DFT results

| Formula | Space group | Theory | Result |
|---|---|---|---|
| TiNbPt2 | P4/mmm | r2SCAN meta-GGA | colour CIELAB (L*) 82; colour CIELAB (a*) 1; colour CIELAB (b*) 6; colour CIELAB (C*) 6 |
| Ba2Pt3AuIn4 | P-4m2 | r2SCAN meta-GGA | unscreened plasma energy of free electrons 4.02 eV; least unscreened plasma energy over polarisations 3.08 eV; lowest plasmon 10.25 eV; plasmonic quality −ε1/ε2 at 633 nm 0.54; sunlight absorbed by an opaque piece 37 %; daylight through a 10 nm film 33 % |